Simulation summary

In5RbS8 (C2/m), V_Rb center | r2SCAN with HSE06 band edges (remark: further charges may be stable) | emission FWHM at 300 K for electron capture in charge state 0 0.51 eV
AuInY2 (P4/mmm), (1 0 0) facet, terminated by half a layer of Y over AuIn | r2SCAN meta-GGA | surface energy σ 1.35 J/m2
GeScTe4 (Cmc2_1) | r2SCAN+rVV10 | E_form -0.57 eV/atom
B4BiCr3O12 (R32), (11-23) facet, terminated by O (out of BO) over half a layer of B, Bi, half a layer of O, O, O (out of 3 O), half a layer of Cr, BO, 2 O, half a layer of O and Cr, from the bulk band edges | HSE06 hybrid DFT | IP 6.52 eV